Simulation summary

crystal; space group; case; functional; result
Nb3VSe10; Pm, monoclinic; -; LDA; average DOS within approximately ±0.4 eV of the Fermi level 0.256 states/eV per atom
W3ZrS8; P-6m2, hexagonal; on the lattice of W3VS8; LDA; average DOS within approximately ±0.4 eV of the Fermi level 0.165 states/eV per atom
Sc3Ag3VTe8; R-3m, rhombohedral; at 6 GPa; N12; "average DOS within approximately ±0.4 eV of the Fermi level 0.397 states/eV per atom; degree of spin polarisation around EF 40.62 %; highest spin magnetic moment among all atomic sites 1.550 μ_B"
Ir6LiAl5; Cmmm, orthorhombic; +1.5% uniaxial strain along [001]; r²SCAN; "average DOS within approximately ±0.4 eV of the Fermi level 0.184 states/eV per atom; uniaxial tensile stress (negative in compression) 4.939 GPa"
PdPtAu7; P-31m; -; GGA-PBEsol; average DOS within approximately ±0.4 eV of the Fermi level 0.398 states/eV per atom
IrPd5Ni6; Pmm2, orthorhombic; -; r²SCAN; "average DOS within approximately ±0.4 eV of the Fermi level 1.207 states/eV per atom; degree of spin polarisation around EF -58.61 %; highest spin magnetic moment among all atomic sites 0.988 μ_B"
Ti5Ni6Al; Immm, orthorhombic; -; optB88-vdW; average DOS within approximately ±0.4 eV of the Fermi level 1.164 states/eV per atom
Nb2Co8NiAl; P3m1, trigonal; -; r²SCAN; "average DOS within approximately ±0.4 eV of the Fermi level 1.037 states/eV per atom; degree of spin polarisation around EF -39.60 %; highest spin magnetic moment among all atomic sites 1.811 μ_B"